{"formula": "oxygen interstitial in low-density a-InGaZnO4 with a density of 4.75 g cm⁻³", "case": "site with a peroxide configuration at q = 0, O–Ga = 1.91 Å and O–In = 2.21 Å on one O, O–Zn = 2.06 Å and O–In = 2.22 Å on the other", "xc": "DFT (r2SCAN)", "remark": "a learned potential made the glass; not checked against measurements, and a related check on crystals missed; a single hole may be bound too weakly; one site in one model; a lower form of another sort isn't counted", "(0/−) acceptor level below the conduction band [eV]": 1.05, "(−/2−) double acceptor level below the conduction band [eV]": 0.95, "acceptor ionization energy (0/−) [eV]": 0.03, "(−/2−) double acceptor level above the valence band [eV]": 0.13}
{"formula": "interstitial O in amorphous In-Ga-Zn oxide (In:Ga:Zn = 3:2:1)", "case": "at a site where it rests at charge 0 as a peroxide ion, with O bonded to Ga at 1.89 Å, Ga at 2.06 Å, and O bonded to Ga at 2.08 Å, In at 2.15 Å, In at 2.34 Å", "xc": "DD-PBE0", "remark": "a learned potential made the glass; not checked against measurements, and a related check on crystals missed; one site in one model", "(0/2−) transition level below the conduction band [eV]": 1.03, "(0/2−) transition level above the valence band [eV]": 2.37}
{"formula": "O-site N in amorphous Ga-Zn mixed oxide ([Ga]:[Zn] = 5:1)", "case": "at an O site with original Ga–O bond lengths of 1.84, 1.92 and 1.96 Å", "xc": "DFT (r2SCAN)", "remark": "a learned potential made the glass; not checked against measurements, and a related check on crystals missed; a single hole may be bound too weakly; one site in one model", "donor ionization energy (+/0) [eV]": 1.77, "(0/−) acceptor level below the conduction band [eV]": 0.99, "(+/0) donor level above the valence band [eV]": 0.61, "acceptor ionization energy (0/−) [eV]": 1.40}
{"formula": "O-site N in amorphous In-Ga mixed oxide ([In]:[Ga] = 1:5)", "case": "at an O site with original Ga–O bond lengths of 1.85, 1.90 and 1.91 Å", "xc": "HSE06 (relaxed in HSE06)", "remark": "a learned potential made the glass; not checked against measurements, and a related check on crystals missed; one site in one model", "donor ionization energy (+/0) [eV]": 1.39, "(0/−) acceptor level below the conduction band [eV]": 1.93, "(+/−) transition level above the valence band [eV]": 1.66, "(+/0) donor level above the valence band [eV]": 1.93, "acceptor ionization energy (0/−) [eV]": 1.39}
{"formula": "freestanding monolayer h-BN with Ti substituted at the B site", "xc": "rev-vdW-DF2", "remark": "the electrons may not be bound; the conduction band edge is a weakly bound state; such values missed their lab check", "(0/−) acceptor level below the conduction band [eV]": 0.00}
{"formula": "O vacancy that has trapped two H in amorphous In–Ga oxide of composition In:Ga = 2:1", "case": "average over sites", "xc": "hybrid DFT (HSE06)", "remark": "a learned potential made the glass; not checked against measurements; the RPA puts such levels lower in energy", "(2+/0) transition level below the conduction band [eV]": -0.92, "depth of the ε(+2/0) transition level below the CBM, after any downhill hop at each charge [eV]": -0.89}
{"formula": "hole-induced peroxide defect in amorphous Ga2O3 (self-trapped holes, net charge +2)", "case": "localized within a few Å of an O site at the valence band maximum, originally coordinated by three Ga at 1.84, 1.92 and 2.11 Å", "xc": "hybrid DFT (HSE06)", "remark": "a learned potential made the glass; not checked against measurements, and a related check on crystals missed; one site in one model", "(2+/0) transition level below the conduction band [eV]": 2.35, "(2+/0) transition level above the valence band [eV]": 1.03}
{"formula": "N on O's site in amorphous In-Ga-Zn oxide (In:Ga:Zn = 2:3:1)", "case": "at an O site originally bonded to Ga at 1.84 Å, Ga at 1.87 Å, In at 2.07 Å", "xc": "hybrid DFT (HSE06)", "remark": "a learned potential made the glass; not checked against measurements, and a related check on crystals missed; the RPA puts such levels lower in energy; one site in one model", "(+/−) transition level below the conduction band [eV]": 1.36}